Task: estimate the rev-vdW-DF2 result for the band of the bend of OH bonded to Si (mixed with the Si-O stretch of OH bonded to Si; the higher in wavenumber of 2 such; one mode per cell) at the reacting site before the step O-HfCl3* + iPrOH → O-HfCl2(OiPr)* + HCl (earlier: HfCl4 binds at O-H and loses Cl as HCl) on α-cristobalite SiO2(101) surface with 4.9 single silanol groups per nm² (cell area 1.6 nm²) (remark: such values missed their lab check in r2SCAN+rVV10).
Answer: harmonic wavenumber 895 cm-1

Task: estimate the ωB97M-V//ωB97X-D3(BJ) result for the gas-phase dissociation GeMe3(dmp)⁺ (rearranged) → GeMe2(dmp) + CH3⁺ (dmp: 3-dimethylaminopropyl) (remark: not checked against measurements).
Answer: dissociation energy at 0 K 5.90 eV

Task: estimate the r2SCAN result for Sr on Zr's site next to Ti on Zr's site in monoclinic ZrO2 (P21/c) (charge -2, atom: Ti with 6 O at 1.78 to 2.19 Å, part of the defect).
Answer: Bader charge of Ti (ground state) 2.29 e

Q: What does RPBE//rev-vdW-DF2 give for the reaction Co(iPr-dad)2* → Co(CH3CH(CH3)NCHCNCH(CH3)CH3)(iPr-dad)* + H* on Si-terminated CoSi2(111) precovered with 16.1 Si per nm² (1.49 nm² cell, iPr-dad: 1,4-diisopropyl-1,4-diazabutadiene) (remark: the barrier may be too high, as the path starts above the reactants' lowest state)?
A: The energy of the transition state relative to the gas-phase reactant is 1.67 eV.

Q: What does PBEsol on HSE06 geometries give for an O vacancy (charge +2; 5.2 Å into the amorphous Al2O3 from the interface; nearest its centre are O at 1.8 Å, Al at 2.0 Å and O at 2.1 Å) in a stack of amorphous Al2O3 film on amorphous SiO2 (remark: atoms' shifts narrowly missed their lab check; one small model of the interface; includes a wider rearrangement of the stack)?
A: The initial-state O 1s binding-energy shift caused by the defect (one atom 1.8 Å from the defect's centre) is 1.08 eV, the initial-state Al 2p binding-energy shift caused by the defect (one atom 2.0 Å from the defect's centre) is 1.32 eV, the initial-state O 1s binding-energy shift caused by the defect (one atom 2.1 Å from the defect's centre) is 1.05 eV, the initial-state Al 2p binding-energy shift caused by the defect (one atom 2.1 Å from the defect's centre) is 0.79 eV, the initial-state Al 2p binding-energy shift caused by the defect (one atom 2.6 Å from the defect's centre) is 0.40 eV and the initial-state O 1s binding-energy shift caused by the defect (one atom 2.6 Å from the defect's centre, the lower in value of 2 sorts there) is 0.43 eV.

Task: estimate the r2SCAN molecular dynamics result for the recoil ejection of ZnBr from the surface of non-crystalline InGaZnO4 with OH, rearranged, then with 6.9 bromine per nm² replacing OH (kick along the outward normal to the group ZnBr as a whole with ligands that it shared with its neighbours, which has 2 Zn-O, 1 Zn-Br, 1 Br-In and 1 Br-Zn bonds to the surface and whose Zn lies 1.66 Å below the highest atom, 1.16 nm² cell at 0 K, one trajectory after a recoil of 4.775 eV) (remark: may be off, as the trajectory didn't conserve energy well; a learned potential made the glass).
Answer: gain in potential energy (at 218.04 fs) 2.72 eV, gain in potential energy (at 269.03 fs) 2.78 eV, gain in potential energy (at 326.03 fs) 2.98 eV, gain in potential energy (at 371.03 fs) 2.97 eV, gain in potential energy (at 449.03 fs) 2.79 eV and gain in potential energy (at 524.03 fs) 3.46 eV

Q: What does HISS give for Tc on Si's site in beta-Si3N4 (P63/m) (net spin 1 μB at charge 0 and 0 μB at charge -1)?
A: The mass-weighted displacement ΔQ between the charge states (0/-1) is 1.38 amu^½ Å and the largest displacement of an atom between the charge states (0/-1) is 0.11 Å.

Q: What does r2SCAN + harmonic transition-state theory give for a near-interface Si dangling bond backed by three C, SiO2 on 4H-SiC(1-100) (0.2 Å into the 4H-SiC from interface 1, total charge 0, reaction: Si• + H2O → Si-OH + H) (remark: one path at one site in one model; the products have a lower arrangement; only H's modes are counted; no tunnelling; not checked against measurements)?
A: The kinetic isotope effect on the reverse rate, hydrogen over deuterium (at 125 °C) is 1.4 and the kinetic isotope effect on the reverse rate, hydrogen over deuterium (at 400 °C) is 1.4.